Task: estimate the SevenNet-l3i5 (machine-learned potential) result for Co2 Ni1 Pt2 Rh2 [Pm].
Answer: cell volume per atom 13.4 Å^3/atom

Q: What does HSE06 give for InGaAl2P4 [I-42m]?
A: The cell volume per atom is 21.6 Å^3/atom.

Q: What does HSE06 give for Bi1 Cd1 Ga1 Te1 [Cm]?
A: The cell volume per atom is 33.6 Å^3/atom.

Q: What does r2SCAN give for CaIrNiP2 [I-4m2]?
A: The cell volume per atom is 15.1 Å^3/atom.

Q: What does MACE-MPA-0 (machine-learned potential) give for As3 Ca4 K4 P1 [I4mm]?
A: The cell volume per atom is 32.5 Å^3/atom.

Q: What does PBEsol give for Nb1 Pd7 [I4/mmm]?
A: The cell volume per atom is 14.8 Å^3/atom.

Task: estimate the rVV10 result for S8 Se2 Ta1 W4 [Cm].
Answer: cell volume per atom 19.4 Å^3/atom

Q: What does r2SCAN give for MoPd6Zn [P4/mmm]?
A: The cell volume per atom is 14.7 Å^3/atom.

Q: What does PBEsol give for Ni1 Pd1 Si1 Y2 [Cm]?
A: The cell volume per atom is 18.4 Å^3/atom.

Task: estimate the r2SCAN result for Au2 In2 Ni3 [R3̄m].
Answer: cell volume per atom 15.7 Å^3/atom

Q: What does rev-vdW-DF2 give for Hf1 S2 Se2 Ti1 [Pm]?
A: The cell volume per atom is 21.9 Å^3/atom.

Task: estimate the r2SCAN result for Ir1 P1 Zr1 [P6̄2m].
Answer: cell volume per atom 15.5 Å^3/atom